We ran DFT-PBEsol on V_Mo^0 (site 2 of 3) in a sheet of NbMo3S8 (36-atom supercell, referenced to the pure elements) and found that its E_form is 7.31 eV.
We ran r2SCAN+SOC on TiRh2Al3 in P4/mmm and found that its N(E) within ~0.2 eV of EF is 0.384 states/eV per atom.
When W_Mo (4-fold site) in MoRuCoSi3 in No. 160 (1 out of 6) is calculated with DFT-HSE06, the N(E) within ~0.4 eV of EF is 0.252 states/eV per atom.
We ran B3LYP on V_Ag^0 in AgBiSBr2 in No. 63 (30-atom supercell) (remark: doubtful) and found that its net μ_spin per cell is 1 μB.
We ran r2SCAN+rVV10 on NbPdSi(110) surface in No. 62 (8.1-Å-thick slab) (remark: doubtful: it includes the strain energy of another functional's geometry) and found that its specific surface energy is 2.64 J/m2.
We ran DFT-HSE06 on S_As in Al4PAsSb2 in No. 25 (1 out of 4) and found that its calculated widest DOS gap near the Fermi level EF is 1.066 eV and its calculated electronic gap between occupied and empty levels is 0.000 eV.
When a 2D slab of BiSb2GaTe6 in No. 8 (3 ML) is calculated with r2SCAN+D3(BJ)-ATM (remark: doubtful), the VBM depth below vacuum is 4.95 eV.
When LiCrSe2(11-20) surface in No. 166 (7.3-Å-thick slab) is calculated with DFT-r2SCAN, the specific surface energy is 0.83 J/m2.